{"formula": "NaCaScF6", "sg": "P42nm, No. 102", "xc": "r2SCAN shifted to the HSE06 gap", "n(0)": 1.42, "electronic part of the relative permittivity (ε_el)": 2.01, "n(589 nm)": 1.42, "long-wavelength birefringence": 0.024, "birefringence at 589 nm": 0.024, "V-number": 88}
{"formula": "Tl3SrCd2F9", "sg": "P-3m1, No. 164", "xc": "r2SCAN shifted to the HSE06 gap", "n(0)": 1.70, "electronic part of the relative permittivity (ε_el)": 2.90, "n(589 nm)": 1.73, "long-wavelength birefringence": 0.000, "birefringence at 589 nm": 0.001, "V-number": 34}
{"formula": "K4VCl6", "sg": "P4/mnc", "xc": "r2SCAN+U+rVV10 shifted to the HSE06 gap", "n(0)": 1.64, "electronic part of the relative permittivity (ε_el)": 2.68, "n(589 nm)": 1.66, "long-wavelength birefringence": 0.006, "birefringence at 589 nm": 0.006, "V-number": 47}
{"formula": "InNbO4", "sg": "Cmcm, No. 63", "xc": "r2SCAN shifted to the HSE06 gap", "n(0)": 1.92, "electronic part of the relative permittivity (ε_el)": 3.68, "n(589 nm)": 1.95, "long-wavelength birefringence": 0.084, "birefringence at 589 nm": 0.088, "V-number": 38}